Calculated properties

| crystal | system | theory | remark | result |
|---|---|---|---|---|
| a C dangling bond (backed by three C, a C on a Si site of the top layer) near the interface of SiO2 on the polar faces of 4H-SiC (model 4) | 0.9 Å into the 4H-SiC from interface 1, the Si face, (0001), of 4H-SiC against SiO2, total charge 0, reaction: C• + H2O → C-OH + H | HISS + transition-state theory with a kT/h prefactor | one path at one site in one model; not checked against measurements | log10 of the forward rate constant (s⁻¹) from the ZPE-corrected barrier at 125 °C -17.0; log10 of the forward rate constant (s⁻¹) from the ZPE-corrected barrier at 400 °C -4.6; log10 of the reverse-reaction rate per second with zero-point vibrational energy correction, 125 °C -0.9; log10 of the reverse-reaction rate per second with zero-point vibrational energy correction, 400 °C 5.0 |
| oxygen vacancy near the a-SiO2/a-InGaZnO4 interface (model 2) | 3.4 Å into the amorphous InGaZnO4 from interface 2, total charge +1, reaction: H in the O vacancy → the vacancy + H on a nearby anion | HSE06 + transition-state theory with a kT/h prefactor | one path at one site in one model; an end point may not be fully relaxed; not checked against measurements | log10 of the forward rate constant (s⁻¹) from the ZPE-corrected barrier at 125 °C -4.0; log10 of the forward rate constant (s⁻¹) from the ZPE-corrected barrier at 400 °C 3.2; log10 of the reverse-reaction rate per second with zero-point vibrational energy correction, 125 °C -1.6; log10 of the reverse-reaction rate per second with zero-point vibrational energy correction, 400 °C 4.6 |
| a Si dangling bond (backed by two Si and one O) near the interface of SiO2 on Si0.75Ge0.25(001) strained to Si | 0.7 Å into the Si0.75Ge0.25 from interface 2, total charge 0, reaction: Si-H → bare Si + H in a nearby bond | HSE06 + transition-state theory with a kT/h prefactor | one path at one site in one model; this method missed its lab check | log10 of the forward rate constant (s⁻¹) from the ZPE-corrected barrier at 125 °C -23.4; log10 of the forward rate constant (s⁻¹) from the ZPE-corrected barrier at 400 °C -8.3; log10 of the reverse-reaction rate per second with zero-point vibrational energy correction, 125 °C 3.9; log10 of the reverse-reaction rate per second with zero-point vibrational energy correction, 400 °C 7.8 |
| host-network oxygen near the interface of a-InGaZn4O7 covered by a-Al2O3 | 3.8 Å into the amorphous InGaZn4O7 from interface 2, total charge +1, reaction: among the atoms of O-H, a step that breaks Zn-O, Zn-O and O-H and forms Zn-O and O-H | HSE06 + transition-state theory with a kT/h prefactor | one path at one site in one model; a more direct path may be much lower; not checked against measurements | log10 of the forward rate constant (s⁻¹) from the ZPE-corrected barrier at 125 °C -0.1; log10 of the forward rate constant (s⁻¹) from the ZPE-corrected barrier at 400 °C 5.5; log10 of the reverse-reaction rate per second with zero-point vibrational energy correction, 125 °C 5.2; log10 of the reverse-reaction rate per second with zero-point vibrational energy correction, 400 °C 8.6 |
| N vacancy near the interface of Si3N4 deposited on the polar faces of GaN | 3.4 Å into the amorphous Si3N4 from interface 1, the Ga face, (0001), of GaN against Si3N4, total charge +1, reaction: the N vacancy + H2 → 2 H on its cations | r2SCAN + transition-state theory with a kT/h prefactor | one path at one site in one model; not checked against measurements | log10 of the forward rate constant (s⁻¹) from the ZPE-corrected barrier at 125 °C 3.5; log10 of the forward rate constant (s⁻¹) from the ZPE-corrected barrier at 400 °C 7.6; log10 of the reverse-reaction rate per second with zero-point vibrational energy correction, 125 °C -7.3; log10 of the reverse-reaction rate per second with zero-point vibrational energy correction, 400 °C 1.2 |
| a Si dangling bond (backed by two O and one Si) near the interface of SiO2 on Si(001) (model 2) | 0.9 Å into the amorphous SiO2 from interface 1, total charge 0, reaction: Si-H + H′2 → Si-H′ + HH′ | r2SCAN+rVV10 + transition-state theory with a kT/h prefactor | one path at one site in one model; the same calculation in HSE06 missed its lab check | log10 of the forward rate constant (s⁻¹) from the ZPE-corrected barrier at 125 °C -15.5; log10 of the forward rate constant (s⁻¹) from the ZPE-corrected barrier at 400 °C -3.7; log10 of the reverse-reaction rate per second with zero-point vibrational energy correction, 125 °C -17.3; log10 of the reverse-reaction rate per second with zero-point vibrational energy correction, 400 °C -4.7 |
| germanium dangling bond with two Ge neighbors and one O neighbor, near the interface between Ge(001) and GeO2 | 0.9 Å into the Ge from interface 1, total charge 0, reaction: Ge-H → bare Ge + H in a nearby bond | RPBE + transition-state theory with a kT/h prefactor | one path at one site in one model; more than one step, with one saddle converged; not checked against measurements | log10 of the forward rate constant (s⁻¹) from the ZPE-corrected barrier at 125 °C -6.6; log10 of the forward rate constant (s⁻¹) from the ZPE-corrected barrier at 400 °C 1.6; log10 of the reverse-reaction rate per second with zero-point vibrational energy correction, 125 °C 6.1; log10 of the reverse-reaction rate per second with zero-point vibrational energy correction, 400 °C 9.1 |
| N DB with two Ga back bonds and one Al back bond near the Si3N4/Al0.25Ga0.75N interfaces on the polar faces | 1.0 Å into the Al0.25Ga0.75N from interface 2, the N face, (000-1), of Al0.25Ga0.75N against Si3N4, total charge 0, reaction: N-H + H′2 → N-H′ + HH′ | RPBE + transition-state theory with a kT/h prefactor | one path at one site in one model; an end point may not be fully relaxed; more than one step, with one saddle converged; not checked against measurements | log10 of the forward rate constant (s⁻¹) from the ZPE-corrected barrier at 125 °C -7.2; log10 of the forward rate constant (s⁻¹) from the ZPE-corrected barrier at 400 °C 1.2 |